r²SCAN+rVV10 on rev-vdW-DF2 geometries run on clean Co(0001), ordered monolayer of the thiol C11H24OS (R-SH → RS* + ½ H2, R = 11-hydroxyundecyl), packing density 4.76 molecules/nm², 1 per supercell (remark: not checked against measurements; uncertain by about 0.2 μB) finished: FM slab spin moment difference, coated minus uncoated = 0.1 μB per molecule
hybrid DFT (HSE06) run on 4H-SiC, Ti(i), 4H structure, spin-3/2 center with net charge +1 and roughly trigonal (C_3v) symmetry finished: combined contribution of all carbon atoms to the net spin magnetisation = 0.74 electrons, combined contribution of all silicon atoms to the net spin magnetisation = 0.71 electrons, combined contribution of all titanium atoms to the net spin magnetisation = 1.55 electrons
r²SCAN + T-matrix and Boltzmann transport run on beta-Ga2O3, Li(Ga), tetrahedral Ga position, defect charge -2, defect conc. 1E20/cm³, carrier–phonon scattering omitted, directional avg. (remark: this method missed its lab check on dopants that give free carriers; the change in the bonds probably reaches beyond the atoms calculated) finished: lattice thermal conductivity κL at room temperature in the mass-only approximation for defect scattering = 17.8 W/(m·K)
rev-vdW-DF2 run on Ag_6 on the (101) surface of α-cristobalite SiO2 bearing 4.9 F atoms per nm², lowest total energy among the structures sampled, no cluster-surface reaction (remark: the same calculation in r2SCAN+rVV10 missed its lab check; the program warned about an electronic state) finished: detachment energy of one atom to an isolated adatom = 2.21 eV